Compound	Symmetry	Case	Functional	Remark	Result	measured
HfSc$_2$B$_6$	#191	neutral B vacancy, 27-site supercell	r²SCAN	-	DOS near E$_F$ (about ±0.4 eV) 0.293 states/eV per atom	-
PuIr2	Fd-3m	Zr substituting for Pu, 1 in 8	LDA	-	DOS near E$_F$ (about ±0.4 eV) 2.034 states/eV per atom; spin polarization P close to the Fermi level 65.78 %; net magnetic moment of the simulation cell (spin only) 33.52 Bohr magnetons; maximum site-projected spin moment 4.691 Bohr magnetons	-
AlIn$_2$N$_2$As(100) surface	#44	3.7 Å thick film	rev-vdW-DF2	-	ionization energy 5.5 eV	-
Mo$_4$S$_2$Se$_5$Te	#156	-	r2SCAN+rVV10	-	computed E$_{LUMO}$ − E$_{HOMO}$ 0.145 eV	-
NiLaSi$_2$	#166	-	HSE06	-	computed E$_g$ 0.0 eV	-
ZnCu$_2$SiS$_3$Te(010) surface	#8	11.3 Å thick film	HSE06	-	electron affinity χ 3.6 eV	-
CdI2-type calcium iodide	#164	freestanding sheet, 1L	rVV10	-	CBM effective mass 0.64 m0	-
CrCo4	I4/m	(110) surface, 11.6 Å film	r²SCAN	doubtful	electron work function 4.5 eV	-
Ni$_4$Pt$_4$Fe$_3$	#71	-	PBEsol	-	ΔE$_f$ -0.1 eV/atom	-
MgZn5Se4Te2	P31m	(10-10) surface, 18.5 Å film	TM	-	electron affinity χ 3.7 eV	-
PtAg3	P-6m2	Mg substituting for Ag (next to 12 Ag), 16.7% Mg	HSE06	-	DOS near E$_F$ (about ±0.4 eV) 0.298 states/eV per atom	-
FePtCu	Imm2	neutral Pt vacancy, 27-atom cell	SOGGA	-	DOS near E$_F$ (about ±0.4 eV) 0.658 states/eV per atom; spin polarization P close to the Fermi level -48.84 %; net magnetic moment of the simulation cell (spin only) 29.73 Bohr magnetons; maximum site-projected spin moment 2.998 Bohr magnetons	-
HfTiSe4	Imma	(110) surface, 10.3 Å film	PBEsol	-	surface energy σ 0.5 J m-2	-
CdAg$_2$SiTe$_4$(100) surface	#121	6.3 Å thick film	PBEsol	-	surface energy σ 0.2 J m-2	-
MoBe$_{12}$	#139	neutral Mo vacancy, 52-site supercell	OFR2	-	DOS near E$_F$ (about ±0.4 eV) 0.177 states/eV per atom	-
SnGe$_{13}$	#44	-	HSE06	-	DOS near E$_F$ (about ±0.4 eV) 0.011 states/eV per atom	-
La$_3$B$_2$N$_4$	#71	substitutional F on the N site, sublattice concentration 1/16	PBEsol	-	DOS near E$_F$ (about ±0.4 eV) 0.172 states/eV per atom	-
SnTaSSe$_3$	#6	freestanding sheet, 2-layer slab	HSE06+D3(BJ)	-	DOS near E$_F$ (about ±0.2 eV) 0.322 states/eV per atom	-
LiH$_4$AsCO$_3$	#14	-	HSE06+D3	-	ρ 2.327 g/cc; mean nearest-neighbour distance 1.321 Å; a-axis lattice constant 9.544 Å; unit-cell edge length b 4.637 Å; cell parameter along the c axis 9.473 Å; β angle of the conventional unit cell 96.58 deg	-
tetragonal tungsten trioxide	#130	substitutional Ru on the W site, sublattice concentration 1/8	CAM-B3LYP	doubtful: the run may have ended in a false, metastable or unconverged electronic or spin state	computed width of the largest electronic gap close to E$_F$ 1.053 eV; computed E$_{LUMO}$ − E$_{HOMO}$ 0.000 eV	WO3 (P21/c): band gap 2.7 eV (n-type)
CuAgYLa(110) surface	#216	7.6 Å thick film	PBEsol	-	surface energy σ 1.0 J m-2	-
AlCo$_2$Ge	#123	substitutional In on the Ge site, sublattice concentration 1/8	r2SCAN+rVV10	-	spin polarization P close to the Fermi level 32.16 %; net magnetic moment of the simulation cell (spin only) 10.25 Bohr magnetons; maximum site-projected spin moment 0.806 Bohr magnetons	-
Ga8Se3S5	P1	neutral Ga vacancy (site 1 of 8), 32-atom cell	r2SCAN+D3(BJ)	-	maximum site-projected spin moment 0.102 Bohr magnetons	-
RhCu2Al3	P-3m1	(11-20) surface, 6.3 Å film	r²SCAN	-	computed E$_g$ 0.0 eV	-
Sn$_2$FeNb$_6$	#157	substitutional Cd on the Sn site, sublattice concentration 1/6	HSE06	-	substitution energy E$_{sub}$ 1.7 eV	-
AlIn$_7$Sb$_8$	#38	neutral interstitial In, 32 atoms per supercell, pure elements as reference	r²SCAN	doubtful	formation enthalpy 2.0 eV	-
PdPb$_3$O$_4$	#139	-	PBEsol+DMFT	-	maximum dynamically screened moment of a d shell in the paramagnetic state 0.024 Bohr magnetons; largest instantaneous d-shell magnetic moment 0.919 Bohr magnetons	-
Pb3CdSe3Te	R3m	-	r²SCAN	-	a-axis lattice constant 4.345 Å; cell parameter along the c axis 42.55 Å	-
AlCuNi$_2$	#166	-	PBEsol	-	bulk modulus K 170 GPa	-
GaIn$_4$As$_2$Sb$_3$(100) surface	#119	8.9 Å thick film	r²SCAN	-	electron affinity χ 4.0 eV	-
Y$_5$LaPSb$_5$	#8	-	r²SCAN	-	ΔE$_f$ -1.5 eV/atom	-
MnMgRbCl$_6$(100) surface	#5	9.8 Å thick film	PBEsol	-	magnetization M 0.4 Bohr magnetons per atom	-